When ScCu2InO4 in P2/m is calculated with SevenNet-0 (machine-learned potential) (remark: without LO-TO splitting), the top optical phonon is 664 cm⁻¹.
We ran r²SCAN on MoRu2Ir2Al4 in P3m1, No. 156 (uniaxial [0001] strain of +3%) and found that its density of states within about 0.2 eV of the Fermi level is 0.631 states/eV per atom.